Computed values

gaseous AlPhCl2, name: dichloro(phenyl)aluminium by binary-encounter-Bethe (BEB) theory on Hartree-Fock orbitals with an ωB97M-V threshold (remark: not checked against measurements) => total cross section for ionization by electron impact at 10 eV 0.159 Å², total cross section for ionization by electron impact at 12 eV 0.836 Å², total cross section for ionization by electron impact at 15 eV 2.90 Å², total cross section for ionization by electron impact at 20 eV 7.54 Å², total cross section for ionization by electron impact at 30 eV 14.1 Å², total cross section for ionization by electron impact at 50 eV 19.6 Å²
gaseous BMe3(NH3), name: amminetrimethylboron by binary-encounter-Bethe (BEB) theory on Hartree-Fock orbitals with an ωB97M-V threshold (remark: not checked against measurements) => total cross section for ionization by electron impact at 10 eV 0.117 Å², total cross section for ionization by electron impact at 12 eV 0.718 Å², total cross section for ionization by electron impact at 15 eV 2.18 Å², total cross section for ionization by electron impact at 20 eV 5.48 Å², total cross section for ionization by electron impact at 30 eV 10.3 Å², total cross section for ionization by electron impact at 50 eV 14.1 Å²
gaseous SiMe2, name: dimethylsilicon by binary-encounter-Bethe (BEB) theory on Hartree-Fock orbitals with an ωB97M-V threshold (remark: not checked against measurements) => total cross section for ionization by electron impact at 10 eV 0.568 Å², total cross section for ionization by electron impact at 12 eV 1.18 Å², total cross section for ionization by electron impact at 15 eV 2.19 Å², total cross section for ionization by electron impact at 20 eV 4.51 Å², total cross section for ionization by electron impact at 30 eV 7.53 Å², total cross section for ionization by electron impact at 50 eV 9.64 Å²
gaseous Ir(SiH3)(CO)2, name: dicarbonyl(silyl)iridium by binary-encounter-Bethe (BEB) theory on Hartree-Fock orbitals with an ωB97M-V threshold (remark: not checked against measurements; Hartree-Fock's electronic state may differ from DFT's) => total cross section for ionization by electron impact at 10 eV 0.277 Å², total cross section for ionization by electron impact at 12 eV 1.03 Å², total cross section for ionization by electron impact at 15 eV 2.82 Å², total cross section for ionization by electron impact at 20 eV 5.81 Å², total cross section for ionization by electron impact at 30 eV 10.6 Å², total cross section for ionization by electron impact at 50 eV 14.5 Å²
gaseous RuH2(PF3)3, name: dihydridotris(trifluorophosphine)ruthenium by binary-encounter-Bethe (BEB) theory on Hartree-Fock orbitals with an ωB97M-V threshold (remark: not checked against measurements; Hartree-Fock's electronic state may differ from DFT's) => total cross section for ionization by electron impact at 10 eV 0.0292 Å², total cross section for ionization by electron impact at 12 eV 0.264 Å², total cross section for ionization by electron impact at 15 eV 1.27 Å², total cross section for ionization by electron impact at 20 eV 3.48 Å², total cross section for ionization by electron impact at 30 eV 9.39 Å², total cross section for ionization by electron impact at 50 eV 16.0 Å²
gaseous Ti(NCO)(OMe)3, name: (isocyanato)trimethoxotitanium by binary-encounter-Bethe (BEB) theory on Hartree-Fock orbitals with an ωB97M-V threshold (remark: not checked against measurements; Hartree-Fock's electronic state may differ from DFT's) => total cross section for ionization by electron impact at 10 eV 0.000645 Å², total cross section for ionization by electron impact at 12 eV 0.396 Å², total cross section for ionization by electron impact at 15 eV 1.68 Å², total cross section for ionization by electron impact at 20 eV 4.96 Å², total cross section for ionization by electron impact at 30 eV 11.2 Å², total cross section for ionization by electron impact at 50 eV 17.2 Å²
gaseous NiCl2(NMe3), name: dichloro(trimethylamine)nickel by binary-encounter-Bethe (BEB) theory on Hartree-Fock orbitals with an ωB97M-V threshold (remark: not checked against measurements; its ionization threshold is unsure; Hartree-Fock's electronic state may differ from DFT's) => total cross section for ionization by electron impact at 10 eV 0.0225 Å², total cross section for ionization by electron impact at 12 eV 0.417 Å², total cross section for ionization by electron impact at 15 eV 2.27 Å², total cross section for ionization by electron impact at 20 eV 6.14 Å², total cross section for ionization by electron impact at 30 eV 12.0 Å², total cross section for ionization by electron impact at 50 eV 17.2 Å²
gaseous SnOI2, name: diiodooxotin by binary-encounter-Bethe (BEB) theory on Hartree-Fock orbitals with an ωB97M-V threshold (remark: not checked against measurements) => total cross section for ionization by electron impact at 10 eV 0.144 Å², total cross section for ionization by electron impact at 12 eV 0.962 Å², total cross section for ionization by electron impact at 15 eV 3.48 Å², total cross section for ionization by electron impact at 20 eV 7.15 Å², total cross section for ionization by electron impact at 30 eV 11.4 Å², total cross section for ionization by electron impact at 50 eV 14.2 Å²
gaseous Ru(OAc)3, name: tris(acetato)ruthenium by binary-encounter-Bethe (BEB) theory on Hartree-Fock orbitals with an ωB97M-V threshold (remark: not checked against measurements; its ionization threshold is unsure; Hartree-Fock's electronic state may differ from DFT's) => total cross section for ionization by electron impact at 10 eV 0.153 Å², total cross section for ionization by electron impact at 12 eV 0.368 Å², total cross section for ionization by electron impact at 15 eV 1.48 Å², total cross section for ionization by electron impact at 20 eV 5.61 Å², total cross section for ionization by electron impact at 30 eV 13.5 Å², total cross section for ionization by electron impact at 50 eV 21.2 Å²
gaseous RuBr, name: ruthenium monobromide by binary-encounter-Bethe (BEB) theory on Hartree-Fock orbitals with an ωB97M-V threshold (remark: not checked against measurements; its ionization threshold is unsure; Hartree-Fock's electronic state may differ from DFT's) => total cross section for ionization by electron impact at 10 eV 0.484 Å², total cross section for ionization by electron impact at 12 eV 1.54 Å², total cross section for ionization by electron impact at 15 eV 3.40 Å², total cross section for ionization by electron impact at 20 eV 5.89 Å², total cross section for ionization by electron impact at 30 eV 8.65 Å², total cross section for ionization by electron impact at 50 eV 10.4 Å²
gaseous Ti(SiMe3)Cl3, name: trichloro(trimethylsilyl)titanium by binary-encounter-Bethe (BEB) theory on Hartree-Fock orbitals with an ωB97M-V threshold (remark: not checked against measurements; Hartree-Fock's electronic state may differ from DFT's) => total cross section for ionization by electron impact at 10 eV 0.167 Å², total cross section for ionization by electron impact at 12 eV 0.432 Å², total cross section for ionization by electron impact at 15 eV 2.42 Å², total cross section for ionization by electron impact at 20 eV 8.20 Å², total cross section for ionization by electron impact at 30 eV 16.1 Å², total cross section for ionization by electron impact at 50 eV 22.4 Å²
gaseous ZnMe(OEt), name: ethoxo(methyl)zinc by binary-encounter-Bethe (BEB) theory on Hartree-Fock orbitals with an ωB97M-V threshold (remark: not checked against measurements) => total cross section for ionization by electron impact at 10 eV 0.176 Å², total cross section for ionization by electron impact at 12 eV 0.714 Å², total cross section for ionization by electron impact at 15 eV 1.77 Å², total cross section for ionization by electron impact at 20 eV 4.41 Å², total cross section for ionization by electron impact at 30 eV 8.40 Å², total cross section for ionization by electron impact at 50 eV 12.0 Å²
gaseous TeH(NEtMe), name: (ethylmethylamido)hydridotellurium by binary-encounter-Bethe (BEB) theory on Hartree-Fock orbitals with an ωB97M-V threshold (remark: not checked against measurements) => total cross section for ionization by electron impact at 10 eV 0.585 Å², total cross section for ionization by electron impact at 12 eV 1.52 Å², total cross section for ionization by electron impact at 15 eV 3.25 Å², total cross section for ionization by electron impact at 20 eV 6.66 Å², total cross section for ionization by electron impact at 30 eV 11.5 Å², total cross section for ionization by electron impact at 50 eV 15.1 Å²
gaseous FeF(CO), name: carbonylfluoroiron by binary-encounter-Bethe (BEB) theory on Hartree-Fock orbitals with an ωB97M-V threshold (remark: not checked against measurements; its ionization threshold is unsure; Hartree-Fock's electronic state may differ from DFT's) => total cross section for ionization by electron impact at 10 eV 0.0940 Å², total cross section for ionization by electron impact at 12 eV 0.239 Å², total cross section for ionization by electron impact at 15 eV 0.439 Å², total cross section for ionization by electron impact at 20 eV 1.37 Å², total cross section for ionization by electron impact at 30 eV 3.32 Å², total cross section for ionization by electron impact at 50 eV 5.32 Å²
gaseous GeMe3(vinyl), name: trimethyl(vinyl)germane by binary-encounter-Bethe (BEB) theory on Hartree-Fock orbitals with an ωB97M-V threshold (remark: not checked against measurements) => total cross section for ionization by electron impact at 10 eV 0.0666 Å², total cross section for ionization by electron impact at 12 eV 0.631 Å², total cross section for ionization by electron impact at 15 eV 2.15 Å², total cross section for ionization by electron impact at 20 eV 6.08 Å², total cross section for ionization by electron impact at 30 eV 11.7 Å², total cross section for ionization by electron impact at 50 eV 16.2 Å²
gaseous WBr2, name: tungsten dibromide by binary-encounter-Bethe (BEB) theory on Hartree-Fock orbitals with an ωB97M-V threshold (remark: not checked against measurements; Hartree-Fock's electronic state may differ from DFT's) => total cross section for ionization by electron impact at 10 eV 0.186 Å², total cross section for ionization by electron impact at 12 eV 0.729 Å², total cross section for ionization by electron impact at 15 eV 2.98 Å², total cross section for ionization by electron impact at 20 eV 6.42 Å², total cross section for ionization by electron impact at 30 eV 10.2 Å², total cross section for ionization by electron impact at 50 eV 12.7 Å²
gaseous Ga(OAc)2, name: bis(acetato)gallium by binary-encounter-Bethe (BEB) theory on Hartree-Fock orbitals with an ωB97M-V threshold (remark: not checked against measurements) => total cross section for ionization by electron impact at 10 eV 0.204 Å², total cross section for ionization by electron impact at 12 eV 0.406 Å², total cross section for ionization by electron impact at 15 eV 1.12 Å², total cross section for ionization by electron impact at 20 eV 3.76 Å², total cross section for ionization by electron impact at 30 eV 8.77 Å², total cross section for ionization by electron impact at 50 eV 13.8 Å²
gaseous RhS, name: rhodium monosulfide by binary-encounter-Bethe (BEB) theory on Hartree-Fock orbitals with an ωB97M-V threshold (remark: not checked against measurements; Hartree-Fock's electronic state may differ from DFT's) => total cross section for ionization by electron impact at 10 eV 0.383 Å², total cross section for ionization by electron impact at 12 eV 1.24 Å², total cross section for ionization by electron impact at 15 eV 2.69 Å², total cross section for ionization by electron impact at 20 eV 4.83 Å², total cross section for ionization by electron impact at 30 eV 7.38 Å², total cross section for ionization by electron impact at 50 eV 9.16 Å²
gaseous AlCl2(OPh), name: dichloro(phenoxo)aluminium by binary-encounter-Bethe (BEB) theory on Hartree-Fock orbitals with an ωB97M-V threshold (remark: not checked against measurements) => total cross section for ionization by electron impact at 10 eV 0.353 Å², total cross section for ionization by electron impact at 12 eV 1.06 Å², total cross section for ionization by electron impact at 15 eV 2.86 Å², total cross section for ionization by electron impact at 20 eV 7.43 Å², total cross section for ionization by electron impact at 30 eV 14.2 Å², total cross section for ionization by electron impact at 50 eV 20.1 Å²
gaseous InMe2I, name: iododimethylindium by binary-encounter-Bethe (BEB) theory on Hartree-Fock orbitals with an ωB97M-V threshold (remark: not checked against measurements) => total cross section for ionization by electron impact at 10 eV 0.317 Å², total cross section for ionization by electron impact at 12 eV 1.67 Å², total cross section for ionization by electron impact at 15 eV 3.72 Å², total cross section for ionization by electron impact at 20 eV 7.36 Å², total cross section for ionization by electron impact at 30 eV 11.7 Å², total cross section for ionization by electron impact at 50 eV 14.9 Å²
gaseous SiF3(dmp), name: (3-dimethylaminopropyl)trifluorosilane by binary-encounter-Bethe (BEB) theory on Hartree-Fock orbitals with an ωB97M-V threshold (remark: not checked against measurements) => total cross section for ionization by electron impact at 10 eV 0.0107 Å², total cross section for ionization by electron impact at 12 eV 0.241 Å², total cross section for ionization by electron impact at 15 eV 0.968 Å², total cross section for ionization by electron impact at 20 eV 4.05 Å², total cross section for ionization by electron impact at 30 eV 10.3 Å², total cross section for ionization by electron impact at 50 eV 16.4 Å²
gaseous ZnHEt, name: ethylhydridozinc by binary-encounter-Bethe (BEB) theory on Hartree-Fock orbitals with an ωB97M-V threshold (remark: not checked against measurements) => total cross section for ionization by electron impact at 10 eV 0.0942 Å², total cross section for ionization by electron impact at 12 eV 0.432 Å², total cross section for ionization by electron impact at 15 eV 1.41 Å², total cross section for ionization by electron impact at 20 eV 3.41 Å², total cross section for ionization by electron impact at 30 eV 6.21 Å², total cross section for ionization by electron impact at 50 eV 8.50 Å²
gaseous SiF2(OMe), name: difluoro(methoxo)silicon by binary-encounter-Bethe (BEB) theory on Hartree-Fock orbitals with an ωB97M-V threshold (remark: not checked against measurements) => total cross section for ionization by electron impact at 10 eV 0.0566 Å², total cross section for ionization by electron impact at 12 eV 0.216 Å², total cross section for ionization by electron impact at 15 eV 0.552 Å², total cross section for ionization by electron impact at 20 eV 1.58 Å², total cross section for ionization by electron impact at 30 eV 4.15 Å², total cross section for ionization by electron impact at 50 eV 6.81 Å²
gaseous GaI, name: gallium monoiodide by binary-encounter-Bethe (BEB) theory on Hartree-Fock orbitals with an ωB97M-V threshold (remark: not checked against measurements) => total cross section for ionization by electron impact at 10 eV 0.242 Å², total cross section for ionization by electron impact at 12 eV 1.56 Å², total cross section for ionization by electron impact at 15 eV 3.37 Å², total cross section for ionization by electron impact at 20 eV 5.66 Å², total cross section for ionization by electron impact at 30 eV 7.93 Å², total cross section for ionization by electron impact at 50 eV 9.05 Å²